We ran GGA-PBEsol on Al$_{5}$CuSe$_{6}$S$_{2}$ (R3m) and found that its volume is 19.8 Å³/atom.
When Zr$_{6}$FeBi$_{2}$ (P$\bar{6}$2m) is calculated with HSE, the energy of formation is -0.25 eV/atom.
When molybdenum diphosphide (Cmc2$_{1}$) is calculated with r2SCAN+rVV10, the volume is 14.7 Å³/atom.
We ran CHGNet 0.3.0 (machine-learned potential) on silicon ditelluride (I$\bar{4}$2d) (external pressure of 6 GPa) and found that its volume is 27.1 Å³/atom.
We ran PET-OMAD-S (machine-learned potential) on Pd$_{5}$Au (P4/mmm) and found that its shear modulus (Hill average) is 38.02 GPa, its Young's modulus (Hill average) is 106.9 GPa, its elastic constant C11 is 253.6 GPa, its elastic constant C12 is 136.2 GPa, its elastic constant C13 is 178.4 GPa and its elastic constant C33 is 215.4 GPa.
We ran HSE on Al7Sb5As2 (R3m) (at 4.5 GPa) and found that its calculated band gap is 1.26 eV.
We ran HSE on Ag2O3 (Fdd2) and found that its calculated band gap is 1.72 eV.
We ran GGA-PBEsol on Mg$_{3}$SnSi$_{2}$O$_{8}$ (C2/m) and found that its hole mass (harmonic mean over directions) is 2.339 m_e.
When SrGeF6 (Fm-3m) is calculated with SevenNet-0 (machine-learned potential), the shear modulus (Hill average) is 20.03 GPa, the Young's modulus (Hill average) is 53.15 GPa, the elastic constant C11 is 129.7 GPa, the elastic constant C12 is 11.82 GPa, the elastic constant C44 is 7.73 GPa and the Poisson's ratio (Hill average) is 0.327.
When Zr$_{2}$PdSi$_{2}$ (C2/m) is calculated with SevenNet-0 (machine-learned potential), the energy of formation is -0.93 eV/atom.
When V$_{2}$TaIr$_{9}$ (P4/mmm) is calculated with GGA-PBEsol, the volume is 14.0 Å³/atom.
When Ba$_{2}$Pd$_{3}$O$_{5}$ (Cmmm) (external pressure of 10 GPa) is calculated with r²SCAN, the lattice constant a is 4.037 Å, the lattice constant b is 20.39 Å, the lattice constant c is 3.535 Å, the density is 7.692 g/cm³, the mean distance to the nearest neighbour is 2.138 Å and the shortest distance from O to its first shell of neighbours is 1.993 Å.